DFT results

Ni$_{2}$GeP (#57), structure relaxed with r2SCAN, axes chosen so that a > b > c / HSE06 hybrid DFT / mean Fermi velocity: 8.51 ×10⁵ m/s
Ag$_{2}$Y (#139), after r2SCAN structural relaxation / r2SCAN meta-GGA / mean Fermi velocity: 7.05 ×10⁵ m/s
Sn$_{3}$Sr$_{5}$ (#140), after r2SCAN structural relaxation / r²SCAN + spin-orbit coupling (remark: the structure isn't fully relaxed; its Fermi surface is small, so slight doping could change this greatly) / mean Fermi velocity: 2.18 ×10⁵ m/s
PdMg$_{3}$ (#194), after r2SCAN structural relaxation / HSE06 hybrid DFT / mean Fermi velocity: 10.4 ×10⁵ m/s
Ru$_{6}$ScP$_{4}$ (#187), after r2SCAN structural relaxation / HSE06 hybrid DFT / mean Fermi velocity: 4.72 ×10⁵ m/s
RhSi (#14), r2SCAN-relaxed structure, a < b < c / HSE06 hybrid DFT (remark: its Fermi surface is small, so slight doping could change this greatly) / mean Fermi velocity: 3.87 ×10⁵ m/s
Li2MgTl (Fm-3m), r2SCAN structure / r²SCAN + spin-orbit coupling / mean Fermi velocity: 9.94 ×10⁵ m/s
Cu$_{4}$Sc$_{3}$Si$_{4}$ (#71), r2SCAN-relaxed structure, a < b < c / r2SCAN meta-GGA / mean Fermi velocity: 5.78 ×10⁵ m/s
B19 IrW, after r2SCAN structural relaxation, unit cell with b < a < c / HSE06 hybrid DFT / mean Fermi velocity: 7.85 ×10⁵ m/s
C14 Os$_{2}$Y (#194), after r2SCAN structural relaxation / LAK / mean Fermi velocity: 3.49 ×10⁵ m/s
Ta$_{3}$B$_{4}$ (#71), r2SCAN-relaxed structure, a < b < c / r²SCAN + spin-orbit coupling / mean Fermi velocity: 7.65 ×10⁵ m/s
ScRuSi (P-62m), r2SCAN structure / r2SCAN meta-GGA / mean Fermi velocity: 4.46 ×10⁵ m/s
skutterudite RhP$_{3}$, after r2SCAN structural relaxation / LAK (remark: its Fermi surface is small, so slight doping could change this greatly) / mean Fermi velocity: 3.99 ×10⁵ m/s
Tl$_{3}$Ca$_{7}$N$_{2}$ (#65), r²SCAN meta-GGA geometry, axes labelled b, a, c from longest to shortest / r²SCAN + spin-orbit coupling / mean Fermi velocity: 3.89 ×10⁵ m/s
RhHg2 (P4/mmm), r2SCAN structure / r²SCAN + spin-orbit coupling / mean Fermi velocity: 8.61 ×10⁵ m/s
Ta2Be (I4/mcm), r2SCAN structure / r2SCAN meta-GGA / mean Fermi velocity: 4.46 ×10⁵ m/s
tetragonal PdO, after r2SCAN structural relaxation / LAK (remark: it has a gap, or nearly one, in some functional, so may be no metal) / mean Fermi velocity: 2.17 ×10⁵ m/s
fluorite-type Ga$_{2}$Pt (#225), after r2SCAN structural relaxation / r²SCAN + spin-orbit coupling / mean Fermi velocity: 11.3 ×10⁵ m/s
RhLaGe$_{2}$ (#63), r²SCAN meta-GGA geometry, axes labelled b, a, c from longest to shortest / GGA-PBEsol / mean Fermi velocity: 5.93 ×10⁵ m/s
Ba$_{3}$Ge$_{2}$N$_{2}$ (#11), after r2SCAN structural relaxation, unit cell with b < a < c / GGA-PBEsol (remark: without dispersion, so weakly bound layers or chains may lie too far apart) / mean Fermi velocity: 4.07 ×10⁵ m/s
LuAuSi (P-6m2), r2SCAN structure / r2SCAN meta-GGA / mean Fermi velocity: 6.27 ×10⁵ m/s
Pd$_{2}$Zr (#139), after r2SCAN structural relaxation / HSE06 hybrid DFT (remark: the lattice has imaginary phonons at 295 K in one or more functionals) / mean Fermi velocity: 6.08 ×10⁵ m/s
Sr2Pb3 (P4/mbm), r2SCAN structure / HSE06 hybrid DFT / mean Fermi velocity: 7.47 ×10⁵ m/s
RhSr$_{2}$ (#225), after r2SCAN structural relaxation / HSE06 hybrid DFT (remark: the lattice has imaginary phonons at 295 K in one or more functionals) / mean Fermi velocity: 4.44 ×10⁵ m/s
Ti2Rh (I4/mmm), r2SCAN structure / HSE06 hybrid DFT / mean Fermi velocity: 5.85 ×10⁵ m/s
In$_{2}$IrBa (#63), crystal structure from r2SCAN, cell edges a, c, b in order of increasing length / r2SCAN meta-GGA / mean Fermi velocity: 5.69 ×10⁵ m/s
HgPt$_{5}$P (#123), after r2SCAN structural relaxation / r²SCAN + spin-orbit coupling / mean Fermi velocity: 5.35 ×10⁵ m/s
CaCu5-type Cu$_{5}$La, after r2SCAN structural relaxation / r²SCAN + spin-orbit coupling / mean Fermi velocity: 5.29 ×10⁵ m/s
Ag$_{5}$RbSe$_{3}$ (#125), after r2SCAN structural relaxation / LAK (remark: its Fermi surface is small, so slight doping could change this greatly) / mean Fermi velocity: 3.56 ×10⁵ m/s
zvyagintsevite (PbPd$_{3}$), after r2SCAN structural relaxation / HSE06 hybrid DFT / mean Fermi velocity: 6.25 ×10⁵ m/s
Be$_{5}$Hf (#191), after r2SCAN structural relaxation / r²SCAN + spin-orbit coupling / mean Fermi velocity: 5.39 ×10⁵ m/s
RhScGe (#62), after r2SCAN structural relaxation, unit cell with b < a < c / HSE06 hybrid DFT / mean Fermi velocity: 4.18 ×10⁵ m/s